First-principles data

* Cl-covered Ir(100) at a coverage of 3.4 Cl atoms/nm², starting from the clean surface, surface area of 1.18 nm² per cell: r²SCAN+rVV10 (remark: from a provisional projection) mean Cl-Ir ICOHP (added Cl bonded to 2 Ir) -2.52 eV, mean Cl-Ir bond order ICOBI (added Cl bonded to 2 Ir) 0.36